DFT results

r2SCAN+rVV10 predicts that Ba$_{2}$PbSn$_{2}$S$_{5}$ (P$\bar{1}$) has a cell volume per atom of 28 A^3/atom. r2SCAN+rVV10 gives RbIr$_{4}$Sb$_{2}$ (Cmmm) a cell volume per atom of 22 A^3/atom. HSEsol gives CdGaAlS$_{4}$ (I$\bar{4}$) a calculated E$_{g}$ (direct) of 3.55 eV, a volumetric mass density of 3.62 g/cm3 and a formation energy with respect to competing phases of 11 meV atom⁻¹. r²SCAN predicts that LiRh$_{2}$AsO$_{6}$ (C2/m) has a net spin moment of 0.0 μB per atom. r²SCAN gives W$_{2}$KrTe$_{4}$ (P$\bar{3}$m1) a net spin moment of 0.0 μB per atom. r²SCAN gives FePt2Cu (I4/mmm) a formation energy of -0.3 eV per atom. PBEsol+DMFT at 600 K gives CrF2 (P21/c) (double counting: following, kelvin: 600) a magnetic-ion PDOS normalized to the total DOS at the poorer DMFT gap edge (0 when the gap is absent or determined by a wide band) of 91 %. r2SCAN+rVV10 predicts that RbTaS3 (Pnma) has a net spin moment of 0.0 μB per atom. r2SCAN+U predicts that LiUO$_{3}$ (R3c) has a volumetric mass density of 7.59 g/cm3 and a formation energy with respect to competing phases of -34 meV atom⁻¹. HSE predicts that K$_{3}$Se$_{2}$ (P$\bar{6}$) has a formation energy of -1.1 eV per atom. GGA-PBE gives ReOs$_{3}$ (P6$_{3}$/mmc) a net spin moment of 0.0 μB per atom. r²SCAN gives CsUVO$_{6}$ (P2$_{1}$/c) a volumetric mass density of 5.42 g/cm3, a formation energy with respect to competing phases of -67 meV atom⁻¹ and an E$_{coh}$ of 6.04 eV per atom. When it is measured, the density is 5.51 g/cm³ (margaritasite). derived from G0W0@HSE06 gives CsBaPoF (P4/nmm) (start: HSE06) a G0W0 correction to the HSE06 band gap of 0.83 eV. GGA-PBE predicts that KMnI$_{4}$ (Fdd2) has a formation energy of -0.7 eV per atom. r²SCAN gives La2CuO3F2 (Cccm) a volumetric mass density of 6.72 g/cm3 and an E$_{coh}$ of 5.97 eV per atom. G0W0@HSE06 predicts that Cs2CrF6 (Fm-3m) (start: HSE06) has a G0W0 quasiparticle band gap with an HSE06 starting point of 5.17 eV, a G0W0/HSE06 lowest spin-allowed direct bandgap of 5.18 eV, a CBM spin splitting ΔE$_{CBM}$ (G₀W₀/HSE06) of 1.36 eV and an energy separation between spin-up and spin-down valence band maxima from one-shot GW on HSE06 of 1.85 eV.